Computed values

Formula; Symmetry; Case; Theory; Remark; Result; measured
4H-Cu; P63/mmc; (0001) surface, 10.5 Å film; EAM (force field); -; surface energy 1.17 J/m²; Cu (Fm-3m): mean surface energy 1.65 J/m²
Zn2SSe; P3m1; neutral Zn vacancy (next to 1 S and 3 Se), 36-atom cell; DFT-PBEsol; -; "mean outward shift of the defect site's first shell of neighbours -0.162 Å; largest shift of a host atom 0.192 Å"; -
D023 Al3Zr; I4/mmm, No. 139; neutral zirconium antisite on the aluminum site (site 1 of 3), 40 atoms/cell; DFT-PBEsol; -; density of states within about 0.4 eV of the Fermi level 0.370 states/eV per atom; -
Ti2WNbO8; Cmmm, No. 65; neutral missing oxygen atom (next to 1 Nb, 1 Ti and 1 W), 24 atoms/cell; DFT-PBE; -; density of states within about 0.4 eV of the Fermi level 0.399 states/eV per atom; -
Ni2InBi; Pmn21; (100) surface, 8.0 Å film; DFT-r2SCAN; doubtful: it includes the strain energy of another functional's geometry; surface energy 0.90 J/m²; -
ordered Hf0.75Zr0.25S2; C2/m, No. 12; neutral missing hafnium atom (site 2 of 2), 24-site supercell, all Δμ = 0 relative to the elemental phases; DFT (LDA); doubtful: it includes the strain energy of another functional's geometry; formation energy 9.26 eV; -
B3NP2; Imm2; (100) surface, 6.0 Å film; SCAN; -; ionization energy 5.81 eV; -
(0001)-oriented SnFe3 surface; P63/mmc, No. 194; 8.5 Å thick; DFT (LDA); -; work function 4.85 eV; -